First-principles data

PET-MAD-S 1.6+D3(BJ) (machine-learned potential) predicts that Hf2SnS6 (space group P-3m1) (at 1 GPa) has a lowest zone-center optical phonon frequency (negative if imaginary) of 21.73 cm-1.

SevenNet-l3i5 (machine-learned potential) predicts that Mn6 N1 (space group No. 162) ((0001) in-plane biaxial strain of +1.6%) has a lowest zone-center optical phonon frequency (negative if imaginary) of 91.47 cm-1.

HSE06 predicts that Hg2 Mg2 Se3 Te1 (space group No. 115) ((100) in-plane biaxial strain of +1.6%) has a lowest zone-center optical phonon frequency (negative if imaginary) of 19.00 cm-1.

HSE06 gives Cu3VS3Se (space group R3m) a lowest zone-center optical phonon frequency (negative if imaginary) of 81.80 cm-1.